Relaxed structures from a DFT study of the aqueous oxidation of the Ge-Ge bond of Ge(OH)2-Ge on an edge of a ten-atom cage cut from germanium and capped with H, as on a (100) face (a cluster model of germanium) by H2O2; 3 further explicit waters

They can include metastable forms and fragments. Learned potentials proposed many of the starting structures.

The reactants' complex (10 Ge, 24 H and 7 O atoms, singlet), relaxed in B3LYP-D4 in a continuum of water:
41
pbc="F F F"
O 1.376 2.164 -1.165
Ge 1.286 0.533 -0.348
O 2.866 0.707 0.591
Ge 1.454 -1.294 -1.967
Ge 1.931 -3.294 -0.65
Ge 0.15 -3.63 0.985
Ge -1.958 -3.903 -0.214
Ge -2.476 -1.871 -1.464
Ge -0.713 -1.408 -3.087
Ge -2.673 -0.018 0.111
Ge -0.549 0.308 1.267
Ge 0.011 -1.723 2.507
O 1.976 4.271 0.316
O 1.041 4.138 1.406
O 2.343 2.241 2.774
O -1.513 3.836 0.354
O -1.078 2.799 -2.147
H 2.582 1.632 2.028
H 3.235 -0.162 0.816
H 2.596 -0.972 -2.964
H 2.046 -4.527 -1.58
H 3.3 -3.122 0.052
H 0.455 -4.913 1.806
H -1.862 -5.114 -1.176
H -3.105 -4.21 0.782
H -3.822 -2.047 -2.217
H -0.681 -2.508 -4.176
H -0.986 -0.064 -3.806
H -3.761 -0.344 1.165
H -3.121 1.275 -0.609
H -0.597 1.531 2.212
H -1.063 -1.993 3.589
H 1.359 -1.53 3.245
H 1.754 3.478 -0.261
H -0.614 3.887 0.756
H 1.719 1.733 3.315
H 1.473 3.438 1.981
H -1.971 3.152 0.866
H -1.333 3.171 -1.265
H 0.512 2.38 -1.604
H -1.586 1.976 -2.225

The products' complex (10 Ge, 24 H and 7 O atoms, singlet), relaxed in B3LYP-D4 in a continuum of water:
41
pbc="F F F"
O -3.3 0.552 -0.208
Ge -1.573 0.744 0.27
O -1.493 2.562 0.27
Ge -0.836 -0.378 2.303
Ge 0.791 1.116 3.335
Ge 2.763 1.248 1.909
Ge 3.726 -0.989 1.757
Ge 2.204 -2.475 0.558
Ge 0.035 -2.571 1.674
Ge 2.063 -1.685 -1.745
Ge 1.052 0.536 -1.75
Ge 2.221 2.129 -0.302
O -3.595 1.708 -2.764
O -0.682 0.233 -1.208
O -3.651 -2.177 -0.233
O -1.388 3.468 -2.348
O -1.73 -2.082 -2.167
H -3.557 1.253 -1.894
H -2.952 -2.267 -0.929
H -2.124 -0.512 3.151
H 1.168 0.558 4.727
H 0.135 2.501 3.542
H 3.784 2.214 2.567
H 4 -1.528 3.182
H 5.087 -0.942 1.019
H 2.781 -3.916 0.557
H -1.014 -3.298 0.801
H 0.181 -3.385 2.983
H 1.242 -2.65 -2.633
H 3.487 -1.597 -2.344
H 0.853 1.131 -3.169
H 3.538 2.467 -1.043
H 1.413 3.443 -0.186
H -2.84 2.333 -2.723
H -0.742 2.89 0.791
H -3.542 -0.409 -0.187
H -3.231 -2.515 0.574
H -1.348 3.189 -1.402
H -0.599 3.074 -2.752
H -1.015 -2.736 -2.131
H -1.312 -1.239 -1.853

An intermediate (10 Ge, 24 H and 7 O atoms, singlet), relaxed in B3LYP-D4 in a continuum of water:
41
pbc="F F F"
O -1.239 -2.105 2.022
Ge -0.289 -0.869 0.94
O 1.115 -2.211 0.83
Ge -0.223 -0.527 -1.504
Ge -1.214 1.633 -2.062
Ge -0.154 3.389 -0.733
Ge 2.212 3.468 -1.338
Ge 3.262 1.319 -0.836
Ge 2.139 -0.43 -2.122
Ge 3.113 0.942 1.574
Ge 0.77 0.894 2.26
Ge -0.325 2.993 1.672
O -2.173 0.06 0.779
O -2.907 0.077 2.039
O 0.094 -4.115 -0.73
O -3.566 -1.731 -0.641
O -2.209 -3.691 0.357
H -1.99 -1.606 2.399
H 1.313 -2.582 1.703
H -0.93 -1.667 -2.28
H -2.748 1.628 -1.865
H -0.964 1.952 -3.561
H -0.816 4.755 -1.065
H 2.365 3.798 -2.845
H 2.928 4.602 -0.56
H 4.761 1.372 -1.245
H 2.281 -0.098 -3.631
H 2.832 -1.798 -1.905
H 3.811 -0.384 1.965
H 3.869 2.076 2.312
H 0.647 0.604 3.779
H 0.332 4.176 2.429
H -1.81 2.96 2.118
H -3.081 -1.01 -0.137
H -2.573 0.885 2.47
H 0.155 -3.777 -1.637
H 0.56 -3.425 -0.165
H -3.392 -1.544 -1.576
H -2.767 -3.009 -0.164
H -1.368 -3.911 -0.187
H -1.824 -3.091 1.144
